DFT results

Task: estimate the DFT-LDA result for Ti₃Pd₃SiGe₂ (space group P6̄2m, No. 189) (remark: doubtful: it includes the strain energy of another functional's geometry).
Answer: E_f -0.80 eV per atom